Simulation summary

[SevenNet-0 (machine-learned potential)] matlockite PbFCl in P4/nmm, (100) surface, 8.0 Å film: surface energy = 0.20 J/m²
[PBE] RuFe2Ni in P4/mmm, tetragonal: density of states within about 0.2 eV of the Fermi level = 1.313 states/eV per atom, spin polarisation near the Fermi level = -11.30 %, largest spin moment on one atom = 2.396 μB
[LDA] zinc blende FeN(110) in F-43m, cubic, t_film = 7.4 Å (remark: doubtful): work function = 5.37 eV
[PBEsol] BSb in F-43m, cubic, Ga atom occupying a B lattice site, 1 of 27 replaced: lattice constant a = 5.267 Å, mean distance from the doped site to its 4 nearest neighbours = 2.480 Å, change in volume per atom = 1.912 %
[PBE] face-centered cubic Au(001), t_film = 14.6 Å: computed band gap = 0.00 eV; vs expt.: bulk Au (Fm-3m): band gap 0 eV (a metal, no gap)
[PBE] Ga2AlP3 in Imm2, orthorhombic: lattice constant a = 3.895 Å, lattice constant b = 11.68 Å, lattice constant c = 5.505 Å, density = 3.438 g/cm³, mean distance to the nearest neighbour = 2.382 Å, mean distance from Ga to its 4 nearest neighbours = 2.387 Å
[r2SCAN0] ZrTi3O8 in P2/m, neutral O vacancy (site 2 of 4), 48-atom cell: computed widest gap near the Fermi level = 2.856 eV, computed gap between filled and empty levels = 1.663 eV, net spin moment of the cell = 2 μB, largest spin moment on one atom = 0.724 μB
[PBE] CoNiSi4 in R-3m, rhombohedral, As atom occupying a Si lattice site (10-fold site), 1 of 16 replaced: density of states within about 0.4 eV of the Fermi level = 0.228 states/eV per atom
[HSE06] ScInO3 in P6_3/mmc, hexagonal: computed widest gap near the Fermi level = 3.728 eV, computed gap between filled and empty levels = 3.728 eV
[PBEsol] Tl3GaAl4 in R-3m, rhombohedral: density of states within about 0.4 eV of the Fermi level = 0.471 states/eV per atom
[PET-OMat-S+D3(BJ) (machine-learned potential)] ScZnAlO4 in R3m, Ag substituting for Zn, 1 in 4: substitution energy = 3.99 eV
[PBEsol] CrTiHfN3(110) in I4mm, tetragonal, t_film = 8.6 Å: density of states within about 0.2 eV of the Fermi level = 0.253 states/eV per atom, spin polarisation near the Fermi level = -18.79 %, largest spin moment on one atom = 2.590 μB